Computed values

tetragonal ordered Hf₀.₅Ti₂.₅Sn₂ (space group #83), biaxial ε_∥ = +1.5%, (001) plane | r2SCAN | volume: 20.1 Å³ per atom
Ge7S5Se2 (space group R-3m), at 4 GPa | MACE-MPA-0 (machine-learned potential) | volume: 19.8 Å³ per atom
monoclinic AlF₂Br (space group #12) | HSE06+D3 | volume: 22.8 Å³ per atom
tetragonal Ti₂Nb₃Ru₅ (space group #123), under 2.5 GPa | r2SCAN | volume: 15.0 Å³ per atom